First-principles data

Formula, Space group, Functional, Number of 5p electrons per cesium atom in filled states, Centre of gravity of the occupied Cs 5p states with respect to the top of the valence band [eV], Number of 6d electrons per neptunium atom in filled states, Centre of gravity of the occupied Np 6d states with respect to the top of the valence band [eV], Number of 5f electrons per neptunium atom in filled states, Centre of gravity of the occupied Np 5f states with respect to the top of the valence band [eV]
monoclinic Cs2Sr2NpO6, C2/m, r2SCAN+U, 5.9, -7.72, 1.7, -2.55, 3.5, -1.03